When Cr2Co (space group Fd-3m) is calculated with PBEsol, the V/N is 11.1 Å3/atom.